Hg7Se5Te2 (space group R3m) was studied in r2SCAN, where its energy of formation equals -0.23 eV/atom. Ni4AgSb (space group C2/m) was studied in AM05 (remark: doubtful: it includes the strain energy of another functional's geometry), where its energy of formation equals 0.01 eV/atom. L21 InPt2Sc was studied in RPA@r²SCAN, where its energy of formation equals -0.99 eV/atom. Mo2Si3V (space group Amm2) was studied in RPA@r²SCAN, where its energy of formation equals -0.20 eV/atom. Within SCAN, ScNbP2 (space group R3m) is found to have an energy of formation of -1.34 eV/atom. CrIrRu5Ti (space group Amm2) was studied in PET-OMat-S (machine-learned potential), where its energy of formation equals -0.13 eV/atom. D019 Ti3Ga (space group P63/mmc) was studied in LDA (remark: doubtful: it includes the strain energy of another functional's geometry), where its energy of formation equals -0.35 eV/atom. Within PBEsol, Ga2N3Sc (space group Cmc21) is found to have an energy of formation of -0.94 eV/atom. CsNaS (space group P42/mmc) was studied in GAM, where its energy of formation equals -0.68 eV/atom. AsIn3P2 (space group Imm2) was studied in TM (remark: doubtful: it includes the strain energy of another functional's geometry), where its energy of formation equals -0.16 eV/atom. Within HSE06, Al3AsSb2 (space group P3m1) is found to have an energy of formation of -0.37 eV/atom. Within r2SCAN, Al2CrGa2 (space group Fmmm) is found to have an energy of formation of -0.04 eV/atom. LiPbPdY (space group F-43m) was studied in PBEsol, where its energy of formation equals -0.69 eV/atom. Within r²SCAN+rVV10, HfMo2N2 (space group Immm) is found to have an energy of formation of -0.85 eV/atom. Within LAK, Heusler NbCo2Al (space group Fm-3m) is found to have an energy of formation of -0.42 eV/atom. CGe3NbSi3 (space group Pmm2) was studied in LDA, where its energy of formation equals 0.27 eV/atom.